Computed values

When a neutral missing calcium atom (v_Ca) (site 1 of 2) in Ca3Pt4Ga4 (I-42m, #121) (33-site supercell) is calculated with r2SCAN meta-GGA, the density of states within about 0.4 eV of the Fermi energy is 0.370 states/eV per atom.
We ran HISS on a neutral gallium antisite on the yttrium site (Ga_Y) in Y2PtCu4Ga3 (P-4m2, #115) (30-site supercell) and found that its density of states within about 0.4 eV of the Fermi energy is 0.363 states/eV per atom.
We ran r2SCAN meta-GGA on hafnium at the lanthanum position (Hf_La) in MgLa2MoO6 (R-3, #148) (site fraction 1/6) (remark: doubtful) and found that its density of states within about 0.4 eV of the Fermi energy is 0.233 states/eV per atom, its spin polarisation in the vicinity of the Fermi level is 99.97 %, its total magnetization of the cell is 7 Bohr magnetons and its largest on-site spin moment is 1.850 Bohr magnetons.
We ran HSE06 hybrid DFT on TaRuP (Pnma, #62) and found that its density of states within about 0.4 eV of the Fermi energy is 0.192 states/eV per atom.
We ran r2SCAN+SOC on indium at the aluminum position (In_Al) (next to 6 Al, 3 Cu and 3 W) in ordered W0.5Mo0.5CuAl4 (P312, #149) (site fraction 1/24) and found that its density of states within about 0.4 eV of the Fermi energy is 0.534 states/eV per atom.
We ran r2SCAN+SOC on NbW2Pt2Si6 (Cm, #8) and found that its density of states within about 0.4 eV of the Fermi energy is 0.413 states/eV per atom.
We ran r2SCAN+SOC on Nb substituting for Ti in TiW7 (P-4m2) (1 in 4) and found that its density of states within about 0.4 eV of the Fermi energy is 0.571 states/eV per atom.
When a neutral missing gold atom (v_Au) in YAuSi (P-6m2, #187) (36-site supercell) is calculated with GGA-PBEsol (remark: doubtful: it relaxed to a cell whose proportions differ from the given one's by over 8%), the density of states within about 0.4 eV of the Fermi energy is 0.531 states/eV per atom.